Simulation summary

Task: estimate the HSE06, on the structure from r2SCAN+U result for nickel(II) orthosilicate spinel.
Answer: electronic permittivity 3.80